GaP (space group F-43m) doped with 7.7×10²⁰ cm⁻³ Al occupying 3.12% of the Ga sublattice, periodic array of neutral dopants, at the undoped r2SCAN lattice, no spin-orbit coupling by r²SCAN (remark: not checked against measurements) → computed band gap of the undoped host 1.850 eV, computed gap between the doped cell's filled and empty bands (at the sampled k-points) 1.855 eV
MgO, complex of a substitutional gallium impurity at the magnesium site and a substitutional aluminum impurity at the magnesium site, charge 0, atom: Ga with 6 O at 2.28 to 2.34 Å and 5 Mg at 2.93 to 2.95 Å, part of the defect by r²SCAN → Bader charge of Ga (ground state) 0.73 e
SiHCl3* → SiCl3* + H* step on Si-terminated t-MoSi2(112) at a C6H6 precoverage of 1.8 nm⁻², 1.65 nm² cell by harmonic transition-state theory on RPBE//rev-vdW-DF2 (remark: only an estimate, as no saddle converged; may be too fast, as any rise to the separated fragments isn't counted; the reactant is unbound in this method, so this means little) → log10 of the forward rate constant in s⁻¹ (200 °C) 4.5, log10 of the forward rate constant in s⁻¹ (300 °C) 5.8, log10 of the forward rate constant in s⁻¹ (400 °C) 6.8
vacant Ga site with added H near the interface between amorphous HfO2 and the amorphous InGaZnO4 beneath it, 1.0 Å into the amorphous InGaZnO4 from interface 1 by HSE06 (remark: one site in one model; its depth differs with its charge) → net spin moment (charge state +1) 1 μB, length of the H atom's shortest bond, to O (charge state +1) 0.985 Å, intrinsic atomic orbital (IAO) charge of the H atom (charge state +1) 0.38 e, largest Hirshfeld spin of one atom, on O (charge state +1) 0.49 μB